{"compound": "Bi3Sr6As", "space_group": "#14", "method": "r2SCAN+rVV10 shifted to the HSE06 gap", "calculated onset energy in excess of the band gap E_g [eV]": 0.20, "direct absorption onset at α = 10 μm⁻¹ [eV]": 1.80, "α at 589 nm (direct transitions only) [per μm]": 22, "limiting efficiency of a 0.5-micrometre-thick solar cell based on the direct absorption spectrum [%]": 23.2}
{"compound": "Sc5CoPt4", "space_group": "P4/mmm", "method": "DFT-r2SCAN", "n(Sc 3d) per atom summed over filled states": 1.8, "occupied Sc 3d band centre relative to E_F [eV]": -2.81, "n(Co 3d) per atom summed over filled states": 7.8, "occupied Co 3d band centre relative to E_F [eV]": -2.07, "n(Pt 5d) per atom summed over filled states": 9.0, "occupied Pt 5d band centre relative to E_F [eV]": -3.89}
{"compound": "Fe5Pd", "space_group": "Cmmm", "method": "DFT-r2SCAN", "λ at the reflectance dip [nm]": 410, "dip reflectivity R_dip [%]": 49}
{"compound": "MnZr6Te2", "space_group": "#189", "method": "DFT-r2SCAN", "DOS at the Fermi level [per eV per atom]": 0.59}
{"compound": "V2B", "space_group": "#140", "method": "DFT-r2SCAN", "imaginary part of the interband dielectric function at 0.5 eV": 49, "imaginary part of the interband dielectric function at 0.75 eV": 40, "imaginary part of the interband dielectric function at 1 eV": 36, "imaginary part of the interband dielectric function at 1.25 eV": 31, "imaginary part of the interband dielectric function at 1.5 eV": 32, "imaginary part of the interband dielectric function at 2 eV": 31}
{"compound": "Al3AuZr2", "space_group": "#166", "method": "DFT-r2SCAN", "relative change in magnetic moment per unit volumetric strain, (dM/M)/(dV/V)": 1.81, "inverse volume compressibility [GPa]": 134}
{"compound": "PbCa3Se4", "space_group": "#65", "method": "r2SCAN+rVV10 shifted to the HSE06 gap", "refractive index n_a at 589 nm": 2.74, "n_b(589 nm)": 2.71, "n_c(589 nm)": 2.73}
{"compound": "ZnRb3B5O10", "space_group": "#14", "method": "r2SCAN with spin–orbit coupling", "spin-splitting energy ΔE (VB) [meV]": 0.00, "valence-band spin-splitting coefficient α [eV Å]": 0.00, "conduction-band spin splitting Δ_c [meV]": 0.00, "coefficient α of the linear-in-k spin splitting in the conduction band [eV Å]": 0.00}
{"compound": "Na2K3SiP3", "space_group": "#64", "method": "r2SCAN+rVV10", "nearest-neighbour bond length d(Si–P) [Å]": 2.30, "nearest-neighbour bond length d(Na–P) [Å]": 2.78, "nearest-neighbour bond length d(K–P) [Å]": 3.21, "nearest-neighbour bond length d(K–Na) [Å]": 3.29}
{"compound": "InZnHf2", "space_group": "#123", "method": "DFT-r2SCAN", "stiffness coefficient c11 [GPa]": 158, "stiffness coefficient c12 [GPa]": 83.8, "stiffness coefficient c13 [GPa]": 93.0, "stiffness coefficient c33 [GPa]": 146, "stiffness coefficient c44 [GPa]": 72.0, "stiffness coefficient c66 [GPa]": 48.2}
{"compound": "Rb3HCl2", "space_group": "P-3m1", "method": "r2SCAN+rVV10", "calculated min. direct gap [eV]": 4.22}
{"compound": "SmAsO4", "space_group": "#141", "method": "DFT-r2SCAN", "mean atoms-in-molecules (AIM) charge on Sm [e]": 2.32, "mean atoms-in-molecules (AIM) charge on As [e]": 2.85, "mean atoms-in-molecules (AIM) charge on O [e]": -1.29}